According to DFT-PBEsol, RhCu3Al4 (space group #123) has a density of states within about 0.2 eV of the Fermi level of 0.350 states/eV per atom.
According to r2SCAN+rVV10, B20 RuGe (space group P213) (+1.5% uniaxial strain along [001]) has an onset of strong absorption (10 per μm) of 0.781 eV, a reflectance at 589 nm of 53.65 %, a refractive index at 589 nm of 5.084, an extinction coefficient at 589 nm of 2.618, a refractive index at 193 nm of 2.569 and an extinction coefficient at 193 nm of 2.613.
At the DFT-HSE06 level, TiIr (space group P4/mmm) shows a density of states within about 0.2 eV of the Fermi level of 0.581 states/eV per atom and a mean Fermi velocity of 5.795 10⁵ m/s.
According to DFT-r2SCAN, AgScInAl (space group #47) (cell parameters taken from MgScInAl) has a density of states within about 0.2 eV of the Fermi level of 0.527 states/eV per atom and a mean Fermi velocity of 6.407 10⁵ m/s.
At the MACE-MPA-0 (machine-learned potential) level, Pb5HgO6 (space group #12) (remark: without LO-TO splitting) shows a highest zone-center phonon of 358 cm⁻¹.
At the DFT (LDA) level, ordered WSe1.2Te0.8 (space group #164) (cell parameters taken from Pt5Se6Te4) shows a density of states within about 0.4 eV of the Fermi level of 0.989 states/eV per atom.
According to HSE12, perfluoropentacene (space group #14) (under biaxial strain of -1% in the (010) plane) has an electron effective mass of 2.83 electron masses.
According to rev-vdW-DF2, VOF2 (space group Imm2) (spins up-up-down-down) has a mean distance to the nearest neighbour of 1.801 Å.
According to PET-OMat-S (machine-learned potential), CsSnBiBr6 (space group #149) (remark: without LO-TO splitting) has a highest zone-center phonon of 149 cm⁻¹.
According to PET-OMat-S (machine-learned potential), GdVO4 (space group I41/amd) (+1.5% biaxial strain in the (100) plane) has an energy relative to the unstrained cell of 5.369 meV/atom and a mean in-plane stress, positive in tension of 3.912 GPa.
At the OFR2 level, TaRuN (space group #129) shows a volume of 11.9 Å³ per atom.
According to DFT-PBEsol, NbNi4Al (space group #216) (remark: without LO-TO splitting) has a highest zone-center phonon of 426 cm⁻¹.
At the DFT-PBEsol level, Ni2CuIn4 (space group #166) shows a density of states within about 0.2 eV of the Fermi level of 0.517 states/eV per atom, a shear modulus (Hill average) of 25.11 GPa, a Young's modulus (Hill average) of 68.96 GPa, an elastic constant C11 of 118.9 GPa, an elastic constant C12 of 77.98 GPa and an elastic constant C13 of 76.99 GPa.
According to DFT-PBEsol, HfTa2Ge2 (space group #127) (under uniaxial strain of -1% in the [110] direction) has a volume of 16.7 Å³ per atom.
At the DFT-PBEsol level, TiNbSb (space group #107) shows a volume of 18.1 Å³ per atom.
According to DFT-PBEsol, Zr2Pd2InP (space group #122) (under biaxial strain of +0.75% in the (100) plane) has an onset of strong absorption (10 per μm) of 1.210 eV, a reflectance at 589 nm of 52.33 %, a refractive index at 589 nm of 4.798, an extinction coefficient at 589 nm of 2.577, a refractive index at 193 nm of 1.890 and an extinction coefficient at 193 nm of 2.601.
At the SevenNet-l3i5 (machine-learned potential) level, Pd4SnSb (space group #99) (remark: doubtful: the cell is unstable against strain in DFT) shows an elastic constant C11 of 137.3 GPa, an elastic constant C12 of 105.2 GPa, an elastic constant C13 of 104.4 GPa, an elastic constant C33 of 210.9 GPa and an elastic constant C44 of -58.12 GPa.
At the DFT-PBEsol level, ordered RbAuSe0.5S2.5 (space group #5) (remark: doubtful) shows a hole mass (harmonic mean over directions) of 0.814 m_e.
According to BLYP, barium iron tantalate (space group #123) (under biaxial strain of +0.8% in the (001) plane) (remark: not the ground state) has a density of states within about 0.2 eV of the Fermi level of 0.224 states/eV per atom, a spin polarisation near the Fermi level of -64.71 %, a largest spin moment on one atom of 3.655 μB, an energy relative to the unstrained cell of 1.249 meV/atom and a mean in-plane stress, positive in tension of 1.782 GPa.
According to DFT (LDA), SnMo2S5Te (space group P3m1) (remark: doubtful: it includes the strain energy of another functional's geometry) has a formation energy of -0.58 eV per atom.
At the MACE-MPA-0 (machine-learned potential) level, Mn5Ru (space group #38) shows a shear modulus (Hill average) of 73.04 GPa, a Young's modulus (Hill average) of 192.1 GPa, a Poisson's ratio (Hill average) of 0.315, a longitudinal speed of sound in a polycrystal of 5.478 km/s, a transverse speed of sound in a polycrystal of 2.848 km/s and an elastic Debye temperature of 419.8 K.
According to PBEsol+DMFT, cesium vanadium trichloride (space group #194) (under biaxial strain of +1% in the (0001) plane) has a largest lasting moment of a d shell in the paramagnet of 2.914 μB and a largest instantaneous moment of a d shell of 3.005 μB.
At the v2-sregTM level, MnFe3Pd3Ni (space group #25) shows a density of states within about 0.2 eV of the Fermi level of 0.584 states/eV per atom, a spin polarisation near the Fermi level of -53.82 % and a largest spin moment on one atom of 3.543 μB.
According to DFT-r2SCAN, Cs2LiYI6 (space group Fm-3m) (+1% uniaxial strain along [110]) has a volume of 43.4 Å³ per atom.